Simulation summary

Calculations on a neutral Si-on-Ge antisite (site 4 of 7) in Ge7Si4C [Cm] (36-atom cell) with GFN1-xTB (tight binding) yield an electronic DOS in a window of about ±0.4 eV centered on the Fermi energy of 0.139 states/eV per atom.